Task: estimate the ωB97X-D3(BJ) result for gaseous GaBr3(thf)⁺ (doublet, cation of: tribromo(tetrahydrofuran)gallium).
Answer: ∠(Br–Ga–O)_max 111 degrees

Task: estimate the r2SCAN+rVV10 result for a free-standing (110) film of 5 cation layers cut from zinc blende (F-43m) AlN (clean slab, indexed to a 4.4 × 4.4 × 4.4 Å bulk cell) (remark: not checked against measurements).
Answer: longitudinal surface stress along the 3.08 Å edge of the surface cell (negative if compressive) -1.89 N/m, diagonal component of the surface stress tensor perpendicular to the 3.08 Å lattice vector (tension taken as positive) 0.15 N/m and magnitude of the surface stress fxy (x along the 3.08 Å cell edge) 0.01 N/m

Task: estimate the PBEsol (partly with r2SCAN force constants) + T-matrix result for Ga on C's site in 4H-SiC (P63mc) (4H polytype, hexagonal (h) C site, charge +1, 2 unpaired electrons) (remark: not checked against measurements; the defect's scattering is probably a little low; a weak resonance can come from the cell's size; leaves out scattering by the defect's spin or reorientation; from a small supercell, whose images affect the defect strongly; sensitive to a small gap between the defect's levels).
Answer: resonance frequency for phonon scattering 3.8 THz

Task: estimate the ωB97M-V//r2SCAN+rVV10 result for NH2 adsorbed on α-cristobalite SiO2(101) with 2.4 OSiMe3 and 2.4 OH per nm² (coverage 0.61 per nm², reacted: its N on 1 Si, CH3 came loose from the slab, and in the surface 1 Si-C bond opened) (remark: not checked against measurements; one of several forms of this termination; other products may be lower).
Answer: energy of reactive adsorption from the gas phase, negative for exothermic adsorption -0.88 eV

Q: What does ωB97M-V/SMD//B3LYP-D4 give for the first intermediate in the aqueous cleavage of the Si-O bond of Si(OSiH3)3-OSiH3 (a cluster model of SiO2) by water (3 further explicit waters, in pure water, associative path; at this point: adduct)?
A: The Wiberg bond index of the Si–O bond to the leaving group is 0.57, the intrinsic atomic orbital (IAO) charge on the Si center is 1.87 e and the IAO charge on the leaving O is -1.02 e.

Task: estimate the r2SCAN meta-GGA result for interstitial O in monoclinic HfO2 (P21/c) (net spin 1 μB at charge +1 and 0 μB at charge 0) (remark: one vibration describes it poorly; from an extrapolated curve; such values missed their lab check).
Answer: S (q = +1, from the q = 0 geometry) 36

Q: What does transition-state theory on HSE06-D3(BJ)//r2SCAN+rVV10 give for tetrakis(dimethylamido)hafnium adsorbed on a full inhibitor layer of aniline (bound by aniline + OH* → C6H6N* + H2O; 3.9 per nm²), less one molecule per cell, on amorphous Ta2O5 with 4.7 OH/nm² (1.27 nm² surface unit cell, gas-phase pressure of 10 Pa) (remark: not checked against measurements; one patch of a glass that a learned potential made; the slab has a lower form; with estimated vibrations)?
A: The lg θeq for molecular adsorption at 250 °C, with no reactions considered is -8.2.

Q: What does r2SCAN-D4//ωB97X-D3(BJ) give for gaseous Hf(vinyl)(OMe)3 (name: trimethoxo(vinyl)hafnium) (remark: not checked against measurements)?
A: The ionization energy without geometry relaxation is 8.60 eV and the adiabatic ionization potential is 7.94 eV.

Q: What does r2SCAN meta-GGA give for O at the Σ7 (111) twist grain boundary in fcc Cu (interstitial, 2.58 solute atoms per nm²) (remark: the solute changed the boundary's structure)?
A: The min. O-Cu interatomic distance, d_min is 1.99 Å, the q_Bader(O solute) is -1.14 e and the normal expansion relative to the clean grain boundary is 0.12 Å.

Q: What does r2SCAN-D4//PBE0-D3(BJ) give for the gas-phase reaction TeEt2 → TeHEt + C2H4 (remark: not checked against measurements; the program warned about an electronic state)?
A: The Δ‡H at 298 K (one step) is 213.7 kJ/mol.

Q: What does HSE06 on r2SCAN geometries give for a Ga atom (bonded to 5 O at 1.91 to 1.98 Å) in amorphous InGaZnO4 cooled from the melt at 270 K/ps (melt-quench model no. 5, without defects) (remark: such values missed their lab check; a learned potential made the glass)?
A: The ⁷¹Ga NMR quadrupolar coupling parameter C_Q is 20.9 MHz.

Task: estimate the PBEsol + Boltzmann transport result for L12 scandium trialuminide (remark: the same calculation in r2SCAN missed its lab check).
Answer: intrinsic (phonon-limited) resistivity ρ at 295 K 6.18 μΩ·cm, intrinsic (phonon-limited) resistivity ρ at 373 K 8.26 μΩ·cm and intrinsic (phonon-limited) resistivity ρ at 673 K 16.2 μΩ·cm

Task: estimate the optB88-vdW//rev-vdW-DF2 result for Ru(OH) adsorption on Ru/Si-terminated CsCl-type RuSi(110) (remark: the same calculation in rev-vdW-DF2 missed its lab check).
Answer: formation energy with Ru(s), H2O(g) and H2(g) as reference states 0.94 eV

Q: What does RPBE//rev-vdW-DF2 give for the surface reaction SiH4* → SiH3* + H* on the Si-terminated MnP-type RhSi(011) surface (axes b < a < c) (remark: the reactant is unbound in this method, so this means little)?
A: The energy barrier for the surface reaction from the adsorbed initial state is 0.05 eV.

Task: estimate the r2SCAN meta-GGA result for Sb_Se at the (111) intrinsic stacking fault in cubic zinc selenide (F-43m, No. 216) (defect charge of -1).
Answer: Bader charge on Sb at the site closest to the fault plane -0.52 e, nearest-neighbor distance of Sb on the site nearest the fault plane 2.508 Å, Bader charge on Sb in the bulk-like region far from the fault -0.51 e and shortest interatomic distance to Sb at a site far from the fault 2.505 Å

Q: What does scalar-relativistic LDA give for a free pair of neutral rubidium and niobium atoms (lowest-energy state found, with respect to the isolated atoms) (remark: not checked against measurements)?
A: The potential energy of interaction with the atoms 0.3 Å apart is 9440.8 eV, the potential energy of interaction with the atoms 0.35 Å apart is 6294.8 eV, the potential energy of interaction with the atoms 0.4 Å apart is 4415.4 eV, the potential energy of interaction with the atoms 0.45 Å apart is 3216.7 eV, the potential energy of interaction with the atoms 0.5 Å apart is 2301.3 eV and the potential energy of interaction with the atoms 0.6 Å apart is 1247.9 eV.

Task: estimate the LAK result for orthorhombic PtZrGe (Pnma, No. 62) (r2SCAN cell and atomic positions, with c > a > b) (remark: its Fermi surface is small, so slight doping could change this greatly).
Answer: vF (Fermi-surface average) 3.48 ×10⁵ m/s

Q: What does GGA-PBEsol give for molybdenum solute on a ruthenium site at an edge ⟨a⟩ dislocation on the basal plane of hexagonal ruthenium (P63/mmc, No. 194) (slip vector 1/3⟨11-20⟩, slip plane (0001), line sense along ⟨1-100⟩, linear defect density 1 per 9.3 Å)?
A: The dNN(Mo) in the bulk is 2.64 Å and the Lowdin charge of Mo, bulk is 0.18 e.

Task: estimate the ωB97X-D3(BJ) result for the transition state for the oxidative addition reaction RhCl(CO)2 + H2O → RhH(OH)Cl(CO)2 in the gas phase (singlet PES).
Answer: imaginary-mode wavenumber (magnitude) 1023 1/cm and Hirshfeld charge of the first reactant fragment 0.15 e

Task: estimate the PBEsol on r2SCAN+rVV10 geometries result for TiO2 (anatase, 8 f.u.) with 2 of the Ti sites occupied by Al and 1 of the O sites vacant (lowest arrangement found, (001) film at -2% biaxial strain, space group P1, the ideal anatase cell's axes a ≤ b) (remark: not checked against measurements; the anatase cell is partly reconstructed; functionals give different forms of the anatase cell).
Answer: mean Born dynamical charge of aluminum in the a direction 3.38 e, average Born dynamical charge of Al along b 3.00 e, mean cc component of the Born effective charge tensor of Al 3.71 e, mean Born dynamical charge of titanium in the a direction 5.34 e, average Born dynamical charge of Ti along b 5.46 e and mean cc component of the Born effective charge tensor of Ti 5.03 e

Q: What does PBEsol ΔSCF on r2SCAN+rVV10 geometries give for a surface Mo atom (bonded to 2 O and 10 Mo, and to Cl of the adsorbate; 1.2 Å below the adsorbate-free surface's top heavy atom) beside intact adsorbed HfCl4 on Mo(110), with half a layer of O in threefold hollows (2×1) (coverage 0.89 per nm²) (remark: its lab check passed, but had no case like this; at best metastable, as a reacted form is lower)?
A: The Mo 3d5/2 binding energy (referenced to the Fermi level, calibrated to one measured line) is 228.19 eV and the Mo 3d5/2 relative binding energy (substrate line set to zero) is 0.29 eV.

Task: estimate the HSE06 on r2SCAN geometries result for an O atom (bonded to 2 In and 2 Zn at 2.01 to 2.29 Å) in amorphous InZnO_x (In/Zn = 1/3) (melt-quench model no. 4, without defects) (remark: such values missed their lab check; a learned potential made the glass).
Answer: ¹⁷O quadrupolar coupling constant C_Q 3.63 MHz

Q: What does r2SCAN with semicore states give for an O atom (bonded to 3 Ga at 1.85 to 1.89 Å) in amorphous Ga2O3 (melt-quench model no. 4, without defects) (remark: such values missed their lab check; a learned potential made the glass)?
A: The ¹⁷O quadrupolar coupling constant C_Q is 5.52 MHz.

Task: estimate the rev-vdW-DF2 result for AlH(CH3)I adsorbed on Al-terminated θ-CuAl2(001).
Answer: change in zero-point vibrational energy (ZPVE) upon adsorption 0.04 eV, ΔΦ (after minus before adsorption) at one adsorbate per 1.46 nm² 0.07 eV and top harmonic vibrational frequency of the adsorbed species 3018 1/cm